Simulation summary

We ran GGA-PBE on cubic perovskite SrNbO3 (space group Pm-3m, #221) (+0.5% (001) biaxial strain) and found that its DOS within ~0.2 eV of EF is 0.254 states/eV per atom, its strain energy Es is 0.604 meV atom⁻¹ and its average in-plane stress (tensile positive) is 1.724 GPa.

When Sr2RuFeO6 (space group P4/mmm) (+1.5% uniaxial strain along [110]) is calculated with GGA-PBEsol, the DOS within ~0.2 eV of EF is 0.425 states/eV per atom, the spin polarization around the Fermi energy is 21.28 %, the highest spin moment of any atom is 2.979 μB, the strain energy Es is 1.459 meV atom⁻¹ and the longitudinal stress in uniaxial tension (+) or compression (−) is 2.518 GPa.

We ran DFT-LDA on ZrWSiN (space group R3m, #160) (at 20 gigapascals) and found that its DOS within ~0.2 eV of EF is 0.561 states/eV per atom and its avg. Fermi velocity vF is 3.959 10⁵ m/s.

When rock-salt yttrium monoantimonide (space group Fm-3m, #225) (in the YBi lattice) is calculated with PW91, the DOS within ~0.2 eV of EF is 0.141 states/eV per atom.

We ran GGA-PBEsol on Ca3In3CdPb (space group R-3m) (on the lattice of Ca3La3CdPb) and found that its DOS within ~0.2 eV of EF is 0.649 states/eV per atom.

When TiSeN2S (space group I-4m2, #119) (in the HfSeN2S lattice) is calculated with PBE+SOC, the DOS within ~0.2 eV of EF is 0.710 states/eV per atom.

When Ga4AlNSb4 (space group Cm) is calculated with DFT-LDA, the DOS within ~0.2 eV of EF is 0.086 states/eV per atom.

When 1T-titanium(IV) telluride (at 1 gigapascals) is calculated with PBE+D3(BJ), the DOS within ~0.2 eV of EF is 0.470 states/eV per atom, the avg. Fermi velocity vF is 4.719 10⁵ m/s, the isotropically averaged Drude plasma energy is 3.594 eV, the intraband plasma frequency ωp (E ∥ ab) is 4.072 eV, the Drude plasma energy ħω_p along the c axis is 2.365 eV and the direction-averaged ρλ is 19.52 10⁻¹⁶ Ω m².